The reaction Si-H* + SiH3Cl → Si-SiH3* + HCl on Si(100)-2×1:H, with a single H on every dimer atom (1.18 nm² cell) was studied in ωB97M-V//r2SCAN+rVV10 with a CCSD(T) cluster correction (remark: r2SCAN+rVV10 missed its lab check on barriers), where its transition-state energy relative to the separated reactants equals 1.73 eV.